When AlAs8GaIn8P2 (space group Pm) is calculated with vdW-DF-cx (remark: doubtful: it includes the strain energy of another functional's geometry), the ΔE_f is -0.22 eV/atom.
When Bi2Ni3Sn2 (space group C2/m) is calculated with DFT-LDA, the ΔE_f is -0.01 eV/atom.
When Co3Fe3GeLiSi3 (space group R3m) is calculated with PET-OMat-S (machine-learned potential), the ΔE_f is -0.33 eV/atom.
When CGe2Si3 (space group P3m1) is calculated with GGA-PBE (remark: doubtful: it includes the strain energy of another functional's geometry), the ΔE_f is 0.34 eV/atom.
We ran GGA-PBEsol on As3Ga2In3P2 (space group R3m) and found that its ΔE_f is -0.22 eV/atom.
When a two-dimensional crystal of MoS3Se3W2 (space group Cm) (layer number N = 1) is calculated with r²SCAN+D3(BJ), the ΔE_f is -0.74 eV/atom.
When Al4CuPt (space group R-3m) is calculated with PET-OMAD-S (machine-learned potential), the ΔE_f is -0.51 eV/atom.
We ran GGA-PBE on Rb2S3 (space group Cmc21) and found that its ΔE_f is -0.81 eV/atom.
When Li2AgBr3 (space group C2/m) is calculated with GGA-PBE, the ΔE_f is -1.19 eV/atom.
We ran PET-MAD-S 1.6+D3(BJ) (machine-learned potential) on Hg4Se3Te (space group P-43m) and found that its ΔE_f is -0.23 eV/atom.
When AlAs4Ga3 (space group Cm) is calculated with DFT-LDA, the ΔE_f is -0.34 eV/atom.
When a two-dimensional crystal of S4Se3Sn2TeZr2 is calculated with WC (remark: doubtful: it includes the strain energy of another functional's geometry), the ΔE_f is -0.83 eV/atom.
We ran SevenNet-l3i5 (machine-learned potential) on KLa2NaO12Sn4 (space group Pmm2) and found that its ΔE_f is -2.12 eV/atom.
When LaRhSi3 (space group I4mm) is calculated with r²SCAN+rVV10 (remark: doubtful: it includes the strain energy of another functional's geometry), the ΔE_f is -0.88 eV/atom.
When LiNbO3 (space group C2/m) is calculated with SevenNet-0 (machine-learned potential), the ΔE_f is -2.45 eV/atom. When LiNbO3 (R3c) is measured, the formation enthalpy is -1338 kJ/mol.
We ran GGA-PBE on C4Mo3N4Ti4W (space group P3m1) and found that its ΔE_f is -0.68 eV/atom.